DFT results

* MgO6PdTe in P-31c: a fit to the RPA's screening (on r2SCAN's bands) screening parameter μ 1.40 Å⁻¹
* Ag2MgSe4Si in I-4: a fit to the RPA's screening (on r2SCAN's bands) screening parameter μ 1.20 Å⁻¹
* 2H-silicon carbide in P63mc: a fit to the RPA's screening (on r2SCAN's bands) screening parameter μ 1.43 Å⁻¹
* AuNdS2 in R-3m: a fit to the RPA's screening (on r2SCAN's bands) screening parameter μ 1.20 Å⁻¹
* LiORb in Pnma: a fit to the RPA's screening (on r2SCAN's bands) screening parameter μ 1.27 Å⁻¹
* CuBe2GaTe4 in I-4: a fit to the RPA's screening (on r2SCAN's bands) screening parameter μ 1.20 Å⁻¹
* Ag2CsI3 in P21: a fit to the RPA's screening (on r2SCAN's bands) screening parameter μ 1.20 Å⁻¹
* F6NbTl in R-3: a fit to the RPA's screening (on r2SCAN's bands) screening parameter μ 1.35 Å⁻¹
* BaKNbO6Zr in F-43m: a fit to the RPA's screening (on r2SCAN's bands) screening parameter μ 1.41 Å⁻¹
* CsTl3F4 in P4/nmm: a fit to the RPA's screening (on r2SCAN's bands) screening parameter μ 1.23 Å⁻¹
* AlLi3P2 in Cmce: a fit to the RPA's screening (on r2SCAN's bands) screening parameter μ 1.17 Å⁻¹
* AcNO2Zr in Pna21: a fit to the RPA's screening (on r2SCAN's bands) screening parameter μ 1.43 Å⁻¹